Calculated properties

Within scalar-relativistic MP2, an isolated pair of neutral C and Cr atoms (lowest electronic state found, relative to the separate atoms) (remark: not checked against measurements) is found to have an interaction energy (0.35 Å apart) of 869.1 eV, an interaction energy (0.4 Å apart) of 625.0 eV, an interaction energy (0.45 Å apart) of 461.2 eV, an interaction energy (0.5 Å apart) of 342.3 eV, an interaction energy (0.6 Å apart) of 186.0 eV and an interaction energy (0.7 Å apart) of 101.3 eV.

Within ωB97M-V/SMD//B3LYP-D4, the aqueous cleavage of the Al-N bond of Al(OH)2(H2O)-NHAl(OH)2(H2O) (a cluster model of AlN) by NH3 (3 further explicit waters, etchant at 1 mol/L, a path on which the metal first binds the new group) (remark: this method missed its lab check; the metal has fewer neighbors than in many solids, so may react far more easily than its film; the metal may hold too few waters; ωB97M-V's barriers on metals are below measured ones; forms with a further bridge, which can be much lower, were left out) is found to have a Gibbs energy barrier at 25 °C (largest rise from the reactants or any minimum reached first) of 66.1 kJ/mol and a log10 of the Eyring rate per bond in s⁻¹ (25 °C, 1 mol/L of etchant) of 1.2.

a single Mo adatom on one layer of pseudomorphic Rh on Ir(111) was studied in transition-state theory on r2SCAN+rVV10 (remark: not checked against measurements; the program warned about an electronic state; the added element's arrangement is assumed), where its rate per path of hopping in the easiest direction (25 °C) equals 8300 s⁻¹, its rate per path of hopping in the easiest direction (100 °C) equals 450000 s⁻¹, its rate per path of hopping in the easiest direction (250 °C) equals 4.2e+07 s⁻¹ and its rate per path of hopping in the easiest direction (400 °C) equals 5.2e+08 s⁻¹.

Within transition-state theory on RPBE with r2SCAN+rVV10's prefactor, a single Cu adatom at an A-type step on Cu(111) with 50% Ni in the edge row, at every other site (remark: the same calculation in r2SCAN+rVV10 missed its lab check on barriers; the added element's arrangement is assumed) is found to have a rate per path of descending the step by a hop (25 °C) of 130000 s⁻¹, a rate per path of descending the step by a hop (100 °C) of 3.7e+06 s⁻¹, a rate per path of descending the step by a hop (250 °C) of 1.6e+08 s⁻¹ and a rate per path of descending the step by a hop (400 °C) of 1.3e+09 s⁻¹.

Within rev-vdW-DF2, SiH₂SiH₂ adspecies on the Si-terminated (011) surface of IrSi (cell axes b < a < c) (remark: an adsorbate has partly split; a pose with a barely broken bond is lower; some starts fell apart, so it may be short-lived) is found to have a shortest bond from adsorbate Si to surface Ir of 2.39 Å, a shortest bond from adsorbate Si to surface Si of 2.28 Å, a longest Si-H bond length within the adsorbate of 1.52 Å and a Si-Si bond length within the adsorbate of 2.77 Å.

Within transition-state theory on HSE06-D3(BJ)//r2SCAN+rVV10, the reaction O-H* + Hf(MeCp)2Me2 → O-Hf(MeCp)2Me* + CH4 (Hf(MeCp)2Me2 = dimethylbis(methylcyclopentadienyl)hafnium) at a full inhibitor layer of (dimethylamino)trimethylsilane (bound by SiMe3(NMe2) + H* → SiC3H9* + C2H7N; 2.5 per nm²), less one molecule per cell, on amorphous HfO₂ with 6.7 OH per 100 Å² of surface (1.19 nm² surface unit cell, gas-phase pressure of 10 Pa) (remark: not checked against measurements; one patch of a glass that a learned potential made; other bonds change too; with estimated vibrations) is found to have a log10 of the reverse rate constant in s⁻¹ (250 °C) of -17.1, a Arrhenius activation energy of desorption of the gaseous product (250 °C) of 0.06 eV and a log10 of the rate constant of desorption of the gaseous product in s⁻¹ (250 °C) of 12.3.

An O vacancy in wurtzite ZnO in P6₃mc, no. 186 (ground-state configuration in each charge state) was studied in DD-r2SCAN (remark: not checked against measurements), where its lowest principal value of the elastic dipole (positive if it expands the crystal) (charge +2, Fermi level at the valence band top) equals 11.7 eV, its middle principal value of the elastic dipole (positive if it expands the crystal) (charge +2, Fermi level at the valence band top) equals 15.0 eV and its highest principal value of the elastic dipole (positive if it expands the crystal) (charge +2, Fermi level at the valence band top) equals 15.0 eV.

Within DLPNO-CCSD(T)/CBS//B3LYP-D4 plus ωB97M-V/SMD solvation, the attack of the F⁻ ion on Si(SiH₃)₃–Cl (a cluster mimicking halogen-etched silicon) with Si–Cl bond cleavage under aqueous conditions (with 3 extra explicit water molecules and 1 M etchant, via an associative route) (remark: this method missed its lab check; the change with temperature is unreliable; rough, as its top isn't a saddle) is found to have a log10 of the Eyring rate per bond in s⁻¹ (80 °C, 1 mol/L of etchant) of 5.8.

Within r²SCAN, an added nitrogen atom in amorphous TiSi (in one cell, at the highest saddle of the easiest endless path, with nearby atoms Ti 1.93, Si 1.95, Si 2.01, Ti 2.02, Ti 2.04 Å away, without zero-point energy) (remark: not checked against measurements; for H in metallic glasses such barriers are mostly above the measured ones; a learned potential made the glass) is found to have an activation energy of permeation (per atom, from N2 gas) of 0.10 eV.

Within r2SCAN+rVV10, the reaction O-H* + Ru(EtCp)2 → O-Ru(EtCp)* + EtCpH (Ru(EtCp)2 = bis(ethylcyclopentadienyl)ruthenium) at a full inhibitor layer of 1,3-diisopropylimidazol-2-ylidene (bound by IiPr + H* → C9H17N2*; 0.7 per nm²) on methylated a-SiO₂ slab modeling SiOCH, bearing 2.8 Si-CH₃ groups and 1.4 OH groups per nm² (1.45 nm² supercell) (remark: one patch of a glass that a learned potential made; the slab may have a lower form) is found to have a reacting H-C distance at the transition state of 1.29 Å, a reacting Ru-O distance at the transition state of 2.10 Å, a reacting O-H distance at the transition state of 1.32 Å, a reacting Ru-C distance at the transition state (shortest of 5) of 2.26 Å and a reacting Ru-C distance at the transition state (longest of 5) of 3.10 Å.

Within optB88-vdW//rev-vdW-DF2, the reaction Al(CH3)* → Al* + CH3* on Al/Rh-terminated RhAl(110) (remark: this method puts whole depositions too far uphill) is found to have a reaction energy (each species adsorbed separately) of 0.97 eV.

Within r²SCAN, an O atom (bonded to 2 In and 1 Ga; 2.55 Å from the defect) at an O vacancy holding two H (charge 0; as two H on metals; the missing O was bonded to 3 In and 1 Ga; nearest metals In at 2.2 Å, In at 2.2 Å, In at 2.2 Å, Ga at 2.3 Å and In at 3.1 Å) in a-InGaZnO (In:Ga:Zn = 4:1:1) (remark: such values missed their lab check; a learned potential made the glass) is found to have a quadrupole coupling C_Q of ¹⁷O of 5.46 MHz and a field-gradient asymmetry η of 0.46.

oxygen adatom layer on the HfN(100) surface exposing both hafnium and nitrogen (surface cell area 1.03 nm²) was studied in RPBE//rev-vdW-DF2 (remark: not checked against measurements; the surface itself rearranges; the program warned about an electronic state), where its mean formation energy per adsorbate (3.9 per nm², against O2(g)) equals -3.54 eV.

S on P's site in zinc-blende AlP in F-43m (charge +1, no free-carrier scattering, 1e20 defects/cm³) was studied in HSE06 (partly with r2SCAN force constants) + T-matrix and Boltzmann transport (remark: the same calculation in r2SCAN missed its lab check on dopants that give free carriers; the defect's scattering is probably a little low), where its lattice thermal conductivity at 200 K equals 169 W/(m K), its lattice thermal conductivity at 400 K equals 68.2 W/(m K) and its lattice thermal conductivity at 600 K equals 42.1 W/(m K).

the gas-phase reaction Sc(tBu)Cl2 → ScCl2 + tBu was studied in r2SCAN-D4//PBE0-D3(BJ) (remark: not checked against measurements), where its bond dissociation enthalpy at 298 K equals 235.6 kJ/mol.

pseudomorphic Hf/TiN(111) with a clean, Ti-terminated substrate (θ = 2 ML) was studied in r2SCAN+rVV10 (remark: the slab's magnetism may be an artefact), where its work function equals 4.70 eV, its shortest distance from the first layer to substrate Ti equals 3.09 Å, its magnitude of the top layer's Hirshfeld spin moment per atom equals 0.37 μB and its top layer's d-band centre relative to the Fermi level equals 1.73 eV.

Within transition-state theory on HSE06-D3(BJ)//r2SCAN+rVV10 with a CCSD(T) cluster correction, the etch step (*Si)(*SiF)2SiF + HF(g) → (*Si)(*SiF)SiF2 + *SiHF (HF breaking the Si-Si chain bond) on Si(110) surface with each topmost Si atom bonded to one F atom (1.25 nm² surface cell) (remark: r2SCAN+rVV10 missed its lab check on barriers) is found to have a log10 of the rate of crossing the barrier in s⁻¹ (from the gas at 1 Torr, per free site, 25 °C) of -31.7, a log10 of the rate of crossing the barrier in s⁻¹ (from the gas at 1 Torr, per free site, 250 °C) of -16.9, a log10 of the rate of crossing the barrier in s⁻¹ (from the gas at 1 Torr, per free site, 600 °C) of -8.8 and a log10 of the rate constant of crossing the barrier in s⁻¹ (from the adsorbed state, 25 °C) of -25.4.

Within r2SCAN on r2SCAN+rVV10 geometries, an S atom (in C6H13S; bonded to C, and to 4 Mo of the surface) of reacted HexSH (split into C6H13S (on Mo) and H (on Mo)) on pristine Mo(110) (at a coverage of 0.89/nm²) (remark: other products may be lower) is found to have a Bader charge of S (ground state) of -0.70 e, a Bader charge of S (with the core hole, counting its charge) of -0.58 e and an adsorbate's gain of Bader electrons with the core hole (which overstates the charge transfer) of 0.77.

Within r2SCAN+rVV10, the reaction Hf* + 4 F* + 4 SiCl4(g) → Hf vacancy + HfCl4(g) + 4 SiFCl3(g) at a top Hf atom (originally bonded to 6 F) on HfF₄ surface with (100) orientation (1.52 nm² surface cell) (remark: this method missed its lab check on which materials etch) is found to have an overall reaction energy per atom removed of 2.24 eV.

Within transition-state theory on optB88-vdW//r2SCAN+rVV10, the reaction [C5H7O2]* + Ru(EtCp)(dmpd) → dmpd* + [C5H7O2]Ru(EtCp)* (Ru(EtCp)(dmpd) = (2,4-dimethylpentadienyl)(ethylcyclopentadienyl)ruthenium) at a full inhibitor layer of acetylacetone (enol) (bound by Hacac → C5H7O2* + ½ H2; 3.4 per nm²) on clean TiN(100) (1.78 nm² surface unit cell, gas-phase pressure of 10 Pa) (remark: not checked against measurements; from a constrained structure, not a true saddle; its electronic state is in doubt; the final products' energy is unknown; with estimated vibrations) is found to have a log10 of the net rate per site in s⁻¹, ignoring competing reactions (150 °C) of -70.8, a log10 of the net rate per site in s⁻¹, ignoring competing reactions (250 °C) of -57.5 and a log10 of the net rate per site in s⁻¹, ignoring competing reactions (350 °C) of -48.5.

Within ωB97M-V//ωB97X-D3(BJ), the NiCl + F⁻ channel of DEA to gaseous NiFCl (remark: not checked against measurements; an electronic state is unsure) is found to have a thermochemical threshold energy at 0 K of 1.28 eV.

Within r²SCAN, CsCl-type NiAl with a Σ33 (441)[11̄0] symmetric tilt grain boundary is found to have a radius of the largest interstitial hole, to the nearest nucleus of 1.98 Å.

one Cu atom adsorbed on bare NiSi(010) (Pnma, b < a and b < c) (reactive adsorption included) was studied in r2SCAN+rVV10 (remark: this method missed its lab check; it reacts with the surface, and a lower structure may well be missing; the thin slab distorts; the surface is metastable, as it has a lower form), where its binding energy against the free atom (positive if bound) equals 4.25 eV.

the gas-phase dissociative ionization e⁻ + Ir(MeCp)(chd) → Ir(chd) + MeCp⁺ + 2 e⁻ (chd: 1,3-cyclohexadiene) was studied in PBE0-D3(BJ)//ωB97X-D3(BJ) (remark: not checked against measurements; a ground state's spin is unsure), where its thermochemical threshold energy at 0 K equals 13.34 eV.

Co substituting for Zr in monoclinic ZrO₂ in P2₁/c, no. 14 (N↑ − N↓ equivalent to 4 μB at q = -1 and 3 μB at q = -2) was studied in HISS (remark: the host also self-traps holes; such values missed their lab check), where its vertical emission energy if radiative (hole capture at charge -2) equals 1.25 eV and its vertical photoionization energy (hole release from charge -1) equals 3.45 eV.

the gas-phase ion-pair dissociation e⁻ + SiH₂F₂ → SiH₂F⁺ + F⁻ + e⁻ was studied in B2GP-PLYP-D3(BJ)//ωB97X-D3(BJ) (remark: not checked against measurements), where its thermochemical threshold energy at 0 K equals 11.44 eV.

Within ωB97M-V//ωB97X-D3(BJ), gaseous SiF(OMe) (name: fluoro(methoxo)silicon) is found to have a change in the cation's energy on relaxing from the neutral's geometry of -0.65 eV.

Within transition-state theory on ωB97M-V//r2SCAN+rVV10, the reaction Mo(CO)6 → Mo(CO)5* + CO at a full inhibitor layer of 1,2,4-triazole (bound by triazole + NH2* → C2H2N3* + NH3; 3.4 per nm²), less one molecule per cell, on amorphous Si3N4 with 4.3 NH2 and 4.3 NH per nm² (1.16 nm² cell, gas at 10 Pa) (remark: not checked against measurements; its edge-sharing tetrahedra may be unusually reactive; one patch of a glass that a learned potential made; the slab has a lower form; with estimated vibrations) is found to have a log10 of the net rate per site in s⁻¹, ignoring competing reactions (150 °C) of -10.5, a log10 of the net rate per site in s⁻¹, ignoring competing reactions (250 °C) of -8.5 and a log10 of the net rate per site in s⁻¹, ignoring competing reactions (350 °C) of -7.2.

the surface reaction SiI₃N(CH₃)₂(a) → N(CH₃)₂(a) + SiI₃(a) on ZrSi₂(021) terminated by Si (cell with c < a < b) was studied in optB88-vdW//rev-vdW-DF2 (remark: the same calculation in rev-vdW-DF2 missed its lab check; the path may rise further; only an estimate, as no saddle converged), where its activation barrier from the adsorbed reactant equals 0.01 eV and its energy of the transition state relative to the gas-phase reactant equals -1.13 eV.

The reaction Mo(PhEt)2 → C16H19Mo* + H* (by C-H scission; Mo(PhEt)2 = bis(ethylbenzene)molybdenum) at a full inhibitor layer of ethanol (bound by EtOH → C2H5O* + ½ H2; 6.7 per nm²), less one molecule per cell, on bare W(110) surface (1.48 nm² supercell) was studied in rev-vdW-DF2//r2SCAN+rVV10 (remark: not checked against measurements; the inhibitors move aside, over an unknown barrier; the reference layer relaxed to a lower form), where its reaction energy (from the separated reactants to the adsorbed products) equals 0.10 eV.

an extra Rh atom in amorphous WSi2 (relaxed from the largest voids, mean over sites) was studied in r²SCAN (remark: a learned potential made the glass), where its Bader charge of Rh (at the easiest hop's saddle) equals -1.15 e, its Bader volume of Rh (at the easiest hop's saddle) equals 17.9 Å³, its magnetic moment of Rh (at the easiest hop's saddle) equals 0.0 μB and its distance from Rh to its nearest atom (at the easiest hop's saddle) equals 2.28 Å.

A Ga vacancy in β-Ga₂O₃ (charge -1, spin 1, on the Ga site with 4 O at a mean 1.84 Å, about C2h symmetry, nucleus: Ga with 6 O at 1.92 to 2.09 Å, 1.97 Å from the atom with the most spin, mean of 4 alike) was studied in HSE06, where its quadrupole coupling eQVzz/h of ⁶⁹Ga equals 12.1 MHz, its field-gradient asymmetry η equals 0.14, its net spin on the atom (in its Voronoi cell) equals -0.006 electrons, its net s spin on the atom (in its PAW sphere) equals -0.005 electrons, its net p spin on the atom (in its PAW sphere) equals -0.007 electrons and its net d spin on the atom (in its PAW sphere) equals 0.002 electrons.